Task: estimate the optB88-vdW//r2SCAN+rVV10 result for HfCl4 adsorbed on a full inhibitor layer of acetic acid (bound by AcOH → C2H3O2* + ½ H2; 5.6 per nm²), less one molecule per cell, on bare TiN(100) (1.78 nm² cell) (remark: not checked against measurements).
Answer: energy change on adsorption of the intact molecule (negative if bound) -2.05 eV

Task: estimate the ωB97M-V//r2SCAN+rVV10 result for H2O adsorbed on a full inhibitor layer of pivalic acid (bound by tBuCOOH + OH* → C5H9O2* + H2O; 3.3 per nm²) on OH-terminated amorphous HfO₂ (6.7 OH nm⁻²) (1.19 nm² cell) (remark: r2SCAN+rVV10 missed its lab check on layers' densities and losses; includes a rearrangement of the surface; one patch of a glass that a learned potential made).
Answer: energy change on adsorption of the intact molecule (negative if bound) -0.93 eV

Task: estimate the HSE06-D3(BJ)//r2SCAN+rVV10 result for RuO4 adsorbed on a full inhibitor layer of (dimethylamino)dimethyl(octyl)silane (bound by SiMe2(nOct)(NMe2) + H* → SiC10H23* + C2H7N; 2.8 per nm²), less one molecule per cell, on OH-terminated amorphous SiO₂ (4.1 OH nm⁻²) (1.45 nm² cell) (remark: not checked against measurements; a better pose may have been missed; one patch of a glass that a learned potential made; the reference layer relaxed to a lower form; the slab has a lower form).
Answer: energy change on adsorption of the intact molecule (negative if bound) -0.49 eV

Q: What does rev-vdW-DF2//r2SCAN+rVV10 give for trihydrido(trimethylamine)aluminium adsorbed on a full inhibitor layer of (dimethylamino)trimethylsilane (bound by SiMe3(NMe2) → SiC5H14N* + ½ H2; 1.9 per nm²), less one molecule per cell, on Ru(0001) (clean surface) (1.57 nm² cell) (remark: not checked against measurements)?
A: The energy change on adsorption of the intact molecule (negative if bound) is -3.40 eV.